Simulation summary

- cubic SnAgCu2 [Fm-3m, No. 225]: r²SCAN lattice constant a 6.304 Å, density 9.375 g/cm³, mean distance to the nearest neighbour 2.730 Å, shortest distance from Ag to its first shell of neighbours 2.730 Å, longest distance from Ag to its first shell of neighbours 2.730 Å
- CoNi3Si8 [Pmmm], +3.6% uniaxial strain along [001]: WC (remark: doubtful: the k-mesh, or the interpolation on it, may be too coarse) density of states within about 0.4 eV of the Fermi level 0.204 states/eV per atom
- hexagonal V3Ti3GeSi2 [P-62m, No. 189]: PET-OMat-S (machine-learned potential) volume 15 Å³/atom
- monoclinic Co3MnP4O16 [Pm, No. 6]: PBE+U formation energy -2.2 eV/atom